First-principles data

- otherwise uncovered silicon (001) surface with 2×1 periodicity, reaction SiH2CH3* → SiH2* + CH3* (decomposition of an adsorbed fragment; the group's CH3 moves to a surface Si atom that is bonded to its site, and its Si atom bonds to a surface Si atom that is bonded to its site) at neighbouring atoms of two dimers in one row (Si-SiH2CH3 and Si-H), 2.36 nm² supercell: transition-state theory on RPBE//r2SCAN+rVV10 (remark: r2SCAN+rVV10 missed its lab check on barriers; a bare dimer is flat rather than buckled in some state) log10 of the rate constant of crossing the barrier in s⁻¹ (400 °C) 3.0, log10 of the rate constant of crossing the barrier in s⁻¹ (600 °C) 5.0, log10 of the rate constant of crossing the barrier in s⁻¹ (800 °C) 6.2, log10 of the rate constant of crossing the barrier in s⁻¹ (1000 °C) 7.1
- otherwise clean GaAs(111)A-2×2, reaction CH3* + H* → CH4(g) (recombinative desorption) at two bonded surface atoms (Ga-CH3 and As-H), 1.66 nm² cell: transition-state theory on ωB97M-V//r2SCAN+rVV10 (remark: r2SCAN+rVV10 missed its lab check on barriers; a higher saddle may lie on the way) log10 of the rate constant of crossing the barrier in s⁻¹ (400 °C) 0.3, log10 of the rate constant of crossing the barrier in s⁻¹ (550 °C) 2.6, log10 of the rate constant of crossing the barrier in s⁻¹ (700 °C) 4.3
- α-cristobalite SiO₂(101) with 4.9 Q3 silanols (single Si-OH) per nm², reaction O-Hf(OEt)3* + H2O → O-Hf(OH)(OEt)2* + EtOH (co-reactant's ligand exchange; following O-H* + Hf(OEt)4 → O-Hf(OEt)3* + EtOH; the grafted Hf is bonded to one O and one OH of the surface), 1.63 nm² supercell: transition-state theory on rev-vdW-DF2//r2SCAN+rVV10 (remark: r2SCAN+rVV10 missed its lab check on barriers; the products lie above the transition state) log10 of the rate constant of crossing the barrier in s⁻¹ (from the adsorbed state, 100 °C) 9.7, log10 of the rate constant of crossing the barrier in s⁻¹ (from the adsorbed state, 200 °C) 10.3, log10 of the rate constant of crossing the barrier in s⁻¹ (from the adsorbed state, 300 °C) 10.7, log10 of the rate constant of crossing the barrier in s⁻¹ (from the adsorbed state, 400 °C) 10.9
- otherwise clean Si0.5Ge0.5(001)-2×1, strained to the lattice of Si (−2.0%), reaction SiH2* → SiH* + H* (decomposition of an adsorbed fragment; the group's H moves to a surface Ge atom that is bonded to its site) bridging neighbouring atoms of two dimers in one row (Si and Si), 2.36 nm² cell: transition-state theory on HSE06-D3(BJ)//r2SCAN+rVV10 (remark: r2SCAN+rVV10 missed its lab check on barriers; one random arrangement of the alloy; the reference surface relaxed to a lower form) log10 of the rate constant of crossing the barrier in s⁻¹ (400 °C) 4.4, log10 of the rate constant of crossing the barrier in s⁻¹ (600 °C) 6.4, log10 of the rate constant of crossing the barrier in s⁻¹ (800 °C) 7.6, log10 of the rate constant of crossing the barrier in s⁻¹ (1000 °C) 8.5
- bare bixbyite-type In₂O₃(111), ligand transfer O* + NbF5 → O-NbF4* + F*, which hands F to a top In atom (originally bonded to 5 O), 1.78 nm² supercell: transition-state theory on HSE06-D3(BJ)//r2SCAN+rVV10 (remark: not checked against measurements; a higher saddle may lie on the way) log10 of the rate constant of crossing the barrier in s⁻¹ (from the adsorbed state, 150 °C) 0.2, log10 of the rate constant of crossing the barrier in s⁻¹ (from the adsorbed state, 250 °C) 2.6, log10 of the rate constant of crossing the barrier in s⁻¹ (from the adsorbed state, 350 °C) 4.2
- clean Si(001)-2×1, with one Sn atom just under the site, reaction PH3(g) → PH2* + H* (dissociative adsorption) at the two atoms of one dimer (bare Si and bare Si), 2.36 nm² cell: transition-state theory on r2SCAN+rVV10 (remark: this method missed its lab check on barriers; the adsorbed state is at another site) log10 of the rate constant of crossing the barrier in s⁻¹ (from the adsorbed state, 400 °C) 7.4, log10 of the rate constant of crossing the barrier in s⁻¹ (from the adsorbed state, 600 °C) 8.5, log10 of the rate constant of crossing the barrier in s⁻¹ (from the adsorbed state, 800 °C) 9.3, log10 of the rate constant of crossing the barrier in s⁻¹ (from the adsorbed state, 1000 °C) 9.8
- step-and-terrace 4H-SiC(0001̄) surface, H-covered, with a step height of one bilayer, reaction H* + H* → H2(g) (recombinative desorption) at two neighbouring atoms of a step's edge (Si-H and Si-H), 2.62 nm² supercell: transition-state theory on ωB97M-V//r2SCAN+rVV10 (remark: r2SCAN+rVV10 missed its lab check on barriers; a spin crossing wasn't calculated) log10 of the rate constant of crossing the barrier in s⁻¹ (1100 °C) 1.3, log10 of the rate constant of crossing the barrier in s⁻¹ (1350 °C) 3.4, log10 of the rate constant of crossing the barrier in s⁻¹ (1600 °C) 4.9
- OH-terminated anatase TiO₂(001) with 4.7 terminal OH groups per nm², reaction O-TiCl3* + H2O → O-TiCl2(OH)* + HCl (co-reactant's ligand exchange; following O-H* + TiCl4 → O-TiCl3* + HCl; the grafted Ti is bonded to one O and one OH of the surface), 1.28 nm² supercell: transition-state theory on rev-vdW-DF2//r2SCAN+rVV10 (remark: r2SCAN+rVV10 missed its lab check on barriers; a higher saddle may lie on the way; the barrier may be largely the molecule's release from another site) log10 of the rate constant of crossing the barrier in s⁻¹ (from the adsorbed state, 300 °C) 5.5, log10 of the rate constant of crossing the barrier in s⁻¹ (from the adsorbed state, 400 °C) 6.5
- pristine Mo(110) surface, reaction F* + SiMe3* → SiMe3F (ligand's removal by a reducing agent's fragment; following SiMe3F → SiMe3* + F*; the grafted Si is bonded to three Mo of the surface), 1.12 nm² supercell: transition-state theory on RPBE//r2SCAN+rVV10 (remark: not checked against measurements) log10 of the rate constant of crossing the barrier in s⁻¹ (100 °C) -3.6, log10 of the rate constant of crossing the barrier in s⁻¹ (200 °C) -0.2, log10 of the rate constant of crossing the barrier in s⁻¹ (300 °C) 2.0, log10 of the rate constant of crossing the barrier in s⁻¹ (400 °C) 3.5
- fluorinated α-Al₂O₃ (0001) surface with an F coverage of 15.3 nm⁻², ligand transfer F* + SiHCl(CH3)2 → Cl* + SiHF(CH3)2, which hands Cl to a top Al atom (originally bonded to 3 O and 3 F), 1.37 nm² supercell: transition-state theory on HSE06-D3(BJ)//r2SCAN+rVV10 (remark: r2SCAN+rVV10 missed its lab check on barriers; a surface atom is also pulled from its site) log10 of the rate constant of crossing the barrier in s⁻¹ (from the adsorbed state, 150 °C) -21.3, log10 of the rate constant of crossing the barrier in s⁻¹ (from the adsorbed state, 250 °C) -14.8, log10 of the rate constant of crossing the barrier in s⁻¹ (from the adsorbed state, 350 °C) -10.3
- hydroxylated wurtzite ZnO(0001), with 5.6 bridging OH per nm², reaction O-H* + Sn(OMe)4 → O-Sn(OMe)3* + MeOH (first ligand exchange), 1.08 nm² cell: transition-state theory on HSE06-D3(BJ)//r2SCAN+rVV10 (remark: r2SCAN+rVV10 missed its lab check on barriers; other bonds change too; the polar slab has an unscreened field; the products lie above the transition state) log10 of the rate constant of crossing the barrier in s⁻¹ (from the adsorbed state, 100 °C) 6.2, log10 of the rate constant of crossing the barrier in s⁻¹ (from the adsorbed state, 200 °C) 7.8, log10 of the rate constant of crossing the barrier in s⁻¹ (from the adsorbed state, 300 °C) 8.8, log10 of the rate constant of crossing the barrier in s⁻¹ (from the adsorbed state, 400 °C) 9.6
- H-Ge(110) surface with each top Ge atom singly terminated, etch step (*Ge)(*GeH)2GeH + H2O(g) + H2O(g) → (*Ge)(*GeH)2Ge(OH) + H2(g) + H2O(g) (H2O replacing H, with a second H2O as the proton's relay), cell area 1.36 nm²: transition-state theory on HSE06-D3(BJ)//r2SCAN+rVV10 (remark: r2SCAN+rVV10 missed its lab check on barriers) log10 of the rate constant of crossing the barrier in s⁻¹ (from the adsorbed state, 25 °C) -17.9, log10 of the rate constant of crossing the barrier in s⁻¹ (from the adsorbed state, 250 °C) -6.2, log10 of the rate constant of crossing the barrier in s⁻¹ (from the adsorbed state, 600 °C) 0.0
- hydroxylated rutile SnO₂(110) with 4.7 terminal OH and 4.7 bridging OH per nm², reaction O-InMe2* + H2O → O-InMe(OH)* + CH4 (co-reactant's ligand exchange; following O-H* + InMe3 → O-InMe2* + CH4; the grafted In is bonded to one O and one OH of the surface), 1.29 nm² supercell: transition-state theory on r2SCAN+rVV10 (remark: this method missed its lab check on barriers; a lower path may exist; sensitive to the slab's thickness) log10 of the rate constant of crossing the barrier in s⁻¹ (from the adsorbed state, 300 °C) 5.0, log10 of the rate constant of crossing the barrier in s⁻¹ (from the adsorbed state, 400 °C) 6.3
- amorphous InGaZnO₄ with a surface OH concentration of 6.9 per nm², reaction O-SiH3* + H2O → O-SiH2(OH)* + H2 (co-reactant's ligand exchange; following O-H* + SiH3(NiPr2) → O-SiH3* + HNiPr2; the grafted Si is bonded to one O of the surface), 1.16 nm² supercell: transition-state theory on HSE06-D3(BJ)//r2SCAN+rVV10 (remark: r2SCAN+rVV10 missed its lab check on barriers; a higher saddle may lie on the way; one patch of a glass that a learned potential made; the barrier may be largely the molecule's release from another site) log10 of the rate constant of crossing the barrier in s⁻¹ (from the adsorbed state, 400 °C) 1.7
- H-covered Si0.75Ge0.25(001)-2×1, strained to the lattice of Si (−1.0%), reaction H* + H* → H2(g) (recombinative desorption) at the two atoms of one dimer (Ge-H and Ge-H), 2.36 nm² cell: transition-state theory on rev-vdW-DF2//r2SCAN+rVV10 (remark: r2SCAN+rVV10 missed its lab check on barriers; one random arrangement of the alloy) log10 of the rate constant of crossing the barrier in s⁻¹ (400 °C) -0.9, log10 of the rate constant of crossing the barrier in s⁻¹ (600 °C) 2.5, log10 of the rate constant of crossing the barrier in s⁻¹ (800 °C) 4.6, log10 of the rate constant of crossing the barrier in s⁻¹ (1000 °C) 6.0
- Au(111) with 0.9 Cl per nm² on its terrace, etch step *AuCl + *Cl → AuCl2(g) (the Au is an adatom, and takes Cl from the terrace), 1.16 nm² cell: transition-state theory on rev-vdW-DF2//r2SCAN+rVV10 (remark: not checked against measurements; the products lie above the transition state; the saddle may be that of another motion) log10 of the rate constant of crossing the barrier in s⁻¹ (25 °C) 10.5, log10 of the rate constant of crossing the barrier in s⁻¹ (250 °C) 11.3, log10 of the rate constant of crossing the barrier in s⁻¹ (600 °C) 11.8
- 5-fold site on the ScF₃(100) surface, ligand transfer F* + AlCl(CH3)2 → CH3* + AlFCl(CH3), which hands CH3 to a top Sc atom (originally bonded to 5 F), 1.62 nm² supercell: transition-state theory on rev-vdW-DF2//r2SCAN+rVV10 (remark: r2SCAN+rVV10 missed its lab check on barriers; a higher saddle may lie on the way; a lower path may exist; the barrier may be largely the molecule's release from another site; the products lie above the transition state) log10 of the rate constant of crossing the barrier in s⁻¹ (from the adsorbed state, 150 °C) 1.7, log10 of the rate constant of crossing the barrier in s⁻¹ (from the adsorbed state, 250 °C) 3.6, log10 of the rate constant of crossing the barrier in s⁻¹ (from the adsorbed state, 350 °C) 4.8
- bare Ru(0001), reaction TiCl2* → TiCl* + Cl* (further dissociation; following TiCl4 → TiCl3* + Cl* and then TiCl3* → TiCl2* + Cl*; the grafted Ti is bonded to four Ru of the surface), 1.01 nm² cell: transition-state theory on rev-vdW-DF2//r2SCAN+rVV10 (remark: not checked against measurements) log10 of the rate constant of crossing the barrier in s⁻¹ (100 °C) 3.4, log10 of the rate constant of crossing the barrier in s⁻¹ (200 °C) 5.4, log10 of the rate constant of crossing the barrier in s⁻¹ (300 °C) 6.6, log10 of the rate constant of crossing the barrier in s⁻¹ (400 °C) 7.5
- fluorinated β-phase Ga₂O₃(010) with 11.6 F per square nanometre, ligand transfer F* + HCOOH → HCOO* + HF, which hands HCOO to a top Ga atom (originally bonded to 3 F and 2 O), 1.37 nm² supercell: transition-state theory on ωB97M-V//r2SCAN+rVV10 (remark: r2SCAN+rVV10 missed its lab check on barriers; a lower path may exist; the barrier may be largely the molecule's release from another site; the saddle may be that of another motion; the surface is metastable, as it has a lower form) log10 of the rate constant of crossing the barrier in s⁻¹ (from the adsorbed state, 150 °C) -1.3, log10 of the rate constant of crossing the barrier in s⁻¹ (from the adsorbed state, 250 °C) 1.4, log10 of the rate constant of crossing the barrier in s⁻¹ (from the adsorbed state, 350 °C) 3.3
- β-Si₃N₄(0001) surface with 6.0 NH₂/nm² and 6.0 NH/nm², reaction N-H* + ZrCp(NMe2)3 → N-Zr(C5H5)(NMe2)2* + HNMe2 (first ligand exchange), 1.50 nm² supercell: transition-state theory on r2SCAN+rVV10 (remark: this method missed its lab check on barriers) log10 of the rate constant of crossing the barrier in s⁻¹ (from the adsorbed state, 100 °C) -0.9, log10 of the rate constant of crossing the barrier in s⁻¹ (from the adsorbed state, 200 °C) 2.0, log10 of the rate constant of crossing the barrier in s⁻¹ (from the adsorbed state, 300 °C) 3.8, log10 of the rate constant of crossing the barrier in s⁻¹ (from the adsorbed state, 400 °C) 5.1
- (0001) surface of GaN, hydrogen-terminated away from the reaction site, reaction GaCl3(g) + NH2* → NH(GaCl2)* + HCl(g) (exchange with a surface group; the two bonds swap partners) at a surface Ga atom, H on 3 of every 4 surface atoms, including a neighbouring Ga, 1.05 nm² slab cell: transition-state theory on r2SCAN+rVV10 (remark: not checked against measurements; the products lie above the transition state; the surface rearranged as it relaxed) log10 of the rate constant of crossing the barrier in s⁻¹ (from the adsorbed state, 700 °C) 4.9, log10 of the rate constant of crossing the barrier in s⁻¹ (from the adsorbed state, 900 °C) 6.3, log10 of the rate constant of crossing the barrier in s⁻¹ (from the adsorbed state, 1100 °C) 7.3